Computed values

formula, symmetry, case, method, ionization potential [eV]
(001)-oriented ordered Mg0.25Zn0.75S surface, "Pm, #6", "terminated by ZnS over MgS, from the bulk band edges", r²SCAN, 6.76
(201)-oriented Bi2SrO4 surface, "C2/m, #12", "terminated by Bi over O, from the bulk band edges", HSE06, 5.18
(010)-oriented Co2TeO3F2 surface, "Pnma, #62", "terminated by half a layer of TeO over O, from the bulk band edges", HSE06, 6.27
Na2ZnS2, Ibam, "(010) surface, ending in Na over S, from the bulk band edges", r²SCAN, 4.95